Calculated properties

At the r2SCAN+rVV10 level, a free-standing (-111) film of 6 cation layers cut from monoclinic (P21/c) ZrO2 (with 2 H2O taken up on each face, doped with 1 Si for Zr per 44 Å² cell, dopants in the second cation layer) (remark: not checked against measurements) shows a solution energy (taking up α-cristobalite and giving off monoclinic ZrO2) of 1.565 eV per Si.